We ran r2SCAN on Bi2ZnSe4 (Fd-3m, no. 227) and found that its crystallographic density Dx is 6.67 g/cc, its formation energy with respect to competing phases is 78 meV atom⁻¹ and its cohesive energy is 2.78 eV/atom.